Computed values

[MS-B86bl] B2TiW [Amm2], (110) surface plane, film thickness 4.4 Å: theoretical band gap = 0.00 eV